With DD-r2SCAN, we obtain for interstitial W in wurtzite GaN (P63mc) (net spin 0 μB at charge +4 and 1 μB at charge +3, in a metastable form at charge +3) (remark: such values missed their lab check) an E_rel (q = +4, from the q = +3 geometry) of 0.92 eV, a S (q = +4, from the q = +3 geometry) of 33, an effective vibrational quantum ħΩ at charge +4 along the generalized coordinate Q between charge states +4 and +3 of 25 meV, an E_rel (q = +3, from the q = +4 geometry) of 0.98 eV, a S (q = +3, from the q = +4 geometry) of 34 and an effective vibrational quantum ħΩ at charge +3 along the generalized coordinate Q between charge states +4 and +3 of 25 meV.
With HSE06, we obtain for Cu_i in quartz (SiO2) (#154) (net magnetization 1 μB (q = 0), 0 μB (q = -1), metastable geometry for q = -1) (remark: one charge is never the lowest (negative U); such values missed their lab check) an E_rel (q = 0, from the q = -1 geometry) of 1.48 eV, a S (q = 0, from the q = -1 geometry) of 45, an effective vibrational quantum ħΩ at charge 0 along the generalized coordinate Q between charge states 0 and -1 of 27 meV, an E_rel (q = -1, from the q = 0 geometry) of 1.55 eV, a S (q = -1, from the q = 0 geometry) of 42 and an effective vibrational quantum ħΩ at charge -1 along the generalized coordinate Q between charge states 0 and -1 of 31 meV.
With r2SCAN, we obtain for Sn on Si's site next to a vacancy of Si in diamond cubic Si (Fd-3m) (net spin 1 μB at charge +1 and 2 μB at charge 0) (remark: it has rearranged away from the named sites; the spin is unsure; depends on the cell's size; such values missed their lab check) an E_rel (q = +1, from the q = 0 geometry) of 0.02 eV, a S (q = +1, from the q = 0 geometry) of 0.60, an effective vibrational quantum ħΩ at charge +1 along the generalized coordinate Q between charge states +1 and 0 of 29 meV, an E_rel (q = 0, from the q = +1 geometry) of 0.02 eV, a S (q = 0, from the q = +1 geometry) of 0.62 and an effective vibrational quantum ħΩ at charge 0 along the generalized coordinate Q between charge states +1 and 0 of 30 meV.
Calculations on the v_C–Ga_Si complex in 4H-SiC (at the h site of Si and the k site of C, spin moment 0 μB in charge state +1 and 1 μB in charge state 0) with HISS (remark: such values missed their lab check) yield an E_rel (q = +1, from the q = 0 geometry) of 0.56 eV, a S (q = +1, from the q = 0 geometry) of 11, an effective vibrational quantum ħΩ at charge +1 along the generalized coordinate Q between charge states +1 and 0 of 44 meV, an E_rel (q = 0, from the q = +1 geometry) of 0.51 eV, a S (q = 0, from the q = +1 geometry) of 11 and an effective vibrational quantum ħΩ at charge 0 along the generalized coordinate Q between charge states +1 and 0 of 43 meV.
Calculations on Ni_Hf in m-HfO2 (overall spin moment 2 μB when the defect charge is +2, 1 μB when it is +1) with r2SCAN (remark: the same atoms are lower as another defect; one charge would lose its carrier to a band; from an extrapolated curve; such values missed their lab check) yield an E_rel (q = +2, from the q = +1 geometry) of 0.51 eV and a S (q = +2, from the q = +1 geometry) of 14.
Calculations on Sb_N in β-Si3N4 (at the N site with 3 Si neighbors (average distance 1.74 Å), spin moment 1 μB in the -3 charge state and 0 μB in the -4 charge state) with r2SCAN (remark: it has rearranged away from the named sites; one charge is never the lowest (negative U); an unsure charge correction; such values missed their lab check) yield an E_rel (q = -3, from the q = -4 geometry) of 0.80 eV, a S (q = -3, from the q = -4 geometry) of 35, an effective vibrational quantum ħΩ at charge -3 along the generalized coordinate Q between charge states -3 and -4 of 18 meV, an E_rel (q = -4, from the q = -3 geometry) of 0.85 eV, a S (q = -4, from the q = -3 geometry) of 31 and an effective vibrational quantum ħΩ at charge -4 along the generalized coordinate Q between charge states -3 and -4 of 21 meV.
Calculations on v_Mo in molybdenite (MoS2) (#194) (overall spin moment 0 μB when the defect charge is 0, 1 μB when it is -1) with HSE06 (remark: the spin is unsure; may be a broken-symmetry spin state; such values missed their lab check) yield an E_rel (q = 0, from the q = -1 geometry) of 0.03 eV, a S (q = 0, from the q = -1 geometry) of 1.1, an effective vibrational quantum ħΩ at charge 0 along the generalized coordinate Q between charge states 0 and -1 of 25 meV, an E_rel (q = -1, from the q = 0 geometry) of 0.03 eV, a S (q = -1, from the q = 0 geometry) of 1.1 and an effective vibrational quantum ħΩ at charge -1 along the generalized coordinate Q between charge states 0 and -1 of 26 meV.
Calculations on the v_O–Si_Ga complex in monoclinic InGaZnO4 (#10) (no cation disorder, O site with first shell of 1 Ga + 3 In at mean distance 2.15 Å, net spin moment 0 μB in charge state +3 and 1 μB in charge state +2) with DD-r2SCAN (remark: one charge is never the lowest (negative U); the pair isn't bound at some charges; such values missed their lab check) yield an E_rel (q = +3, from the q = +2 geometry) of 1.07 eV, a S (q = +3, from the q = +2 geometry) of 41, an effective vibrational quantum ħΩ at charge +3 along the generalized coordinate Q between charge states +3 and +2 of 22 meV, an effective vibrational quantum ħΩ at charge +2 along the generalized coordinate Q between charge states +3 and +2 of 20 meV and a PL FWHM (0 K, hole capture, initial charge +2) of 0.46 eV.
With HISS, we obtain for Au_i in alpha-Al2O3 (net magnetization 0 μB (q = +1), 1 μB (q = 0), metastable geometry for q = +1) (remark: one charge is never the lowest (negative U); such values missed their lab check) an E_rel (q = +1, from the q = 0 geometry) of 1.48 eV, a S (q = +1, from the q = 0 geometry) of 47, an effective vibrational quantum ħΩ at charge +1 along the generalized coordinate Q between charge states +1 and 0 of 25 meV, an E_rel (q = 0, from the q = +1 geometry) of 1.60 eV, a S (q = 0, from the q = +1 geometry) of 46 and an effective vibrational quantum ħΩ at charge 0 along the generalized coordinate Q between charge states +1 and 0 of 29 meV.
With HSE06, we obtain for Ru on Al's site in wurtzite AlN (P63mc) (net spin 1 μB at charge +2 and 0 μB at charge +1) (remark: such values missed their lab check) an E_rel (q = +2, from the q = +1 geometry) of 0.60 eV, a S (q = +2, from the q = +1 geometry) of 8.2, an effective vibrational quantum ħΩ at charge +2 along the generalized coordinate Q between charge states +2 and +1 of 62 meV, an E_rel (q = +1, from the q = +2 geometry) of 0.63 eV, a S (q = +1, from the q = +2 geometry) of 8.5 and an effective vibrational quantum ħΩ at charge +1 along the generalized coordinate Q between charge states +2 and +1 of 63 meV.
Calculations on Mg_Ga in beta-Ga2O3 (#12) (Ga site, CN = 6 (O), d_avg = 2.00 Å, M = 2 μB (q = +1), 1 μB (q = 0), metastable at q = 0) with HISS (remark: such values missed their lab check) yield an E_rel (q = +1, from the q = 0 geometry) of 1.35 eV, a S (q = +1, from the q = 0 geometry) of 36, an effective vibrational quantum ħΩ at charge +1 along the generalized coordinate Q between charge states +1 and 0 of 33 meV, an E_rel (q = 0, from the q = +1 geometry) of 1.26 eV, a S (q = 0, from the q = +1 geometry) of 29 and an effective vibrational quantum ħΩ at charge 0 along the generalized coordinate Q between charge states +1 and 0 of 39 meV.